* Au5Cl3Br2 in Immm: GGA-PBE average DOS within approximately ±0.2 eV of the Fermi level 0.199 states/eV per atom
* Ni2Ge (dinickel germanide) in P63/mmc: WC average DOS within approximately ±0.2 eV of the Fermi level 0.613 states/eV per atom
* TaNbO5 in P2/m: SevenNet-0 (machine-learned potential) mean atomic volume 12.8 A^3/atom
* WO3 (tungstic oxide) in P4/nmm, +1% uniaxial strain along [110]: GGA-PBEsol E_strained − E_unstrained 2.106 meV atom⁻¹, uniaxial normal stress (compression negative) 5.107 GPa
* TiCo4Ni3Si4 in Pm: PET-OMat-S (machine-learned potential) (remark: without LO-TO splitting) highest phonon wavenumber at q = 0 (without LO–TO splitting) 458 cm-1
* 2H-SiC in P63mc, started as wurtzite: AM05 (remark: doubtful: it includes the strain energy of another functional's geometry) energy per atom referenced to the Pmma structure -725.9 meV atom⁻¹
* In in R-3m: PET-OMAD-S (machine-learned potential) (remark: doubtful: it relaxed to a cell whose proportions differ from the given one's by over 8%) polycrystalline shear modulus in the Voigt-Reuss-Hill approximation 5.36 GPa, E_Hill 15.41 GPa, elastic tensor component C11 55.05 GPa, elastic tensor component C12 36.79 GPa, elastic tensor component C13 32.56 GPa, elastic tensor component C33 59.13 GPa; vs expt.: In (A6, I4/mmm): shear modulus 3.68 GPa; In (I4/mmm): Young's modulus 10.8 GPa (in tension)
* antifluorite magnesium stannide in Fm-3m: r2SCAN meta-GGA lowest optical phonon frequency at Γ (imaginary shown as negative) 194.4 cm-1